Relaxed structures from a DFT study of Y on Al's site next to a vacancy of N in AlN (P63mc)

They can include metastable forms, forms that only their symmetry keeps from distorting, and reference structures, such as a clean host or a free molecule. Many lattices were held, and may come from another functional. Learned potentials proposed many of the starting structures, and made any amorphous part.

A supercell with the defect (79 Al, 79 N and 1 Y atoms, charge +1), relaxed in r2SCAN:
159
Lattice="-12.4285 0 0 6.2142 -5.3817 9.9579 -1.5536 13.4542 0" pbc="T T T"
Al -6.213 1.79 0.003
Al -3.11 1.794 0.005
Al -6.203 7.173 0.001
Al -3.119 7.174 0.001
Al -7.762 9.877 0.011
Al -4.662 9.868 0.004
Al -1.559 9.875 0.008
Al -9.316 12.548 0.004
Al -3.116 12.55 -0.001
Al -6.212 12.56 0.002
N -9.145 7.284 1.832
N -0.176 7.284 1.832
N -10.874 -0.913 1.897
N -7.762 -0.907 1.906
N -4.655 -0.88 1.906
N -1.565 -0.897 1.902
N -9.315 1.741 1.884
N -0.004 1.741 1.886
N -6.219 1.797 1.905
N -3.104 1.803 1.906
N -7.804 4.494 1.896
N -4.661 4.483 1.902
N -1.517 4.495 1.897
N -6.18 7.178 1.896
N -3.142 7.179 1.896
N -10.874 9.86 1.899
N -7.744 9.902 1.907
N -4.663 9.874 1.903
N -1.577 9.898 1.902
Y -10.875 6.133 2.368
Al -10.874 0.861 2.489
Al -7.751 0.872 2.495
Al -4.659 0.905 2.496
Al -1.574 0.877 2.495
Al -9.288 3.485 2.478
Al -0.034 3.486 2.48
Al -6.215 3.585 2.493
Al -3.106 3.588 2.494
Al -7.711 6.306 2.493
Al -4.661 6.278 2.498
Al -1.61 6.308 2.494
Al -9.288 9.016 2.494
Al -6.207 8.975 2.488
Al -3.114 8.977 2.487
Al -0.033 9.016 2.494
Al -10.873 11.653 2.49
Al -7.752 11.677 2.5
Al -4.667 11.662 2.495
Al -1.566 11.671 2.492
N -9.322 -1.796 4.389
N -6.209 -1.787 4.406
N -3.111 -1.791 4.403
N -0.001 -1.79 4.391
N -7.768 0.9 4.395
N -4.66 0.902 4.402
N -1.555 0.902 4.395
N 1.554 0.893 4.384
N -9.339 3.592 4.365
N -6.221 3.589 4.39
N -3.1 3.591 4.391
N 0.017 3.592 4.366
N -7.77 6.283 4.388
N -4.66 6.277 4.392
N -1.552 6.284 4.388
N -9.32 8.972 4.393
N -6.214 8.966 4.389
N -3.106 8.969 4.389
N -0.003 8.973 4.393
N 1.552 6.274 4.558
Al -7.772 -0.9 4.977
Al -4.659 -0.89 4.993
Al -1.552 -0.898 4.978
Al 1.553 -0.904 4.981
Al -9.326 1.785 4.98
Al -6.213 1.795 4.989
Al -3.109 1.797 4.989
Al 0.004 1.785 4.98
Al -7.772 4.493 4.975
Al -4.661 4.488 4.976
Al -1.55 4.495 4.976
Al 1.553 4.469 5.049
Al -9.309 7.189 5.023
Al -6.211 7.176 4.984
Al -3.11 7.178 4.984
Al -0.014 7.191 5.024
Al -7.764 9.865 4.978
Al -4.66 9.861 4.974
Al -1.557 9.87 4.982
Al 1.552 9.865 4.983
N -6.214 -3.597 6.877
N -3.105 -3.601 6.875
N -0.001 -3.586 6.882
N 3.106 -3.589 6.884
N -7.774 -0.901 6.875
N -4.659 -0.895 6.918
N -1.549 -0.9 6.875
N 1.553 -0.897 6.879
N -6.209 1.79 6.9
N -3.112 1.792 6.901
N 0.002 1.797 6.87
N 3.105 1.797 6.87
N -7.778 4.483 6.87
N -4.66 4.486 6.869
N -1.543 4.485 6.87
N 1.553 4.463 6.92
N -9.309 7.181 6.909
N -6.214 7.168 6.88
N -3.106 7.17 6.879
N -0.014 7.185 6.911
Al -6.232 -1.81 7.441
Al -3.088 -1.813 7.441
Al 0.003 -1.796 7.469
Al 3.102 -1.798 7.47
Al -7.778 0.891 7.456
Al -4.66 0.901 7.494
Al -1.544 0.892 7.456
Al 1.553 0.895 7.466
Al -6.216 3.601 7.456
Al -3.104 3.602 7.457
Al -0.006 3.581 7.49
Al 3.112 3.581 7.489
Al -7.766 6.277 7.479
Al -4.659 6.277 7.469
Al -1.556 6.278 7.481
Al 1.551 6.28 7.464
Al -6.214 8.959 7.462
Al -3.101 8.961 7.466
Al -0.003 8.975 7.483
Al 3.103 8.969 7.477
N -1.535 0.886 9.347
N 4.642 0.887 9.347
N -6.216 3.61 9.345
N -3.104 3.61 9.347
N -4.661 -4.495 9.363
N -1.544 -4.497 9.366
N 1.554 -4.479 9.38
N 4.65 -4.49 9.373
N -6.237 -1.826 9.353
N -3.084 -1.828 9.353
N 0 -1.796 9.374
N 3.107 -1.794 9.374
N 1.553 0.893 9.36
N -0.005 3.583 9.381
N 3.11 3.584 9.38
N -7.77 6.279 9.373
N -4.658 6.279 9.369
N -1.551 6.279 9.375
N 1.549 6.276 9.369
N -4.661 0.875 9.479
Al -4.66 -0.987 9.808
Al -6.222 -3.625 9.945
Al -3.098 -3.627 9.942
Al -1.547 -0.896 9.944
Al 4.654 -0.895 9.945
Al -6.278 1.835 9.924
Al -3.043 1.834 9.924
Al 1.553 -0.897 9.956
Al -4.66 4.487 9.955
Al -6.214 7.163 9.957
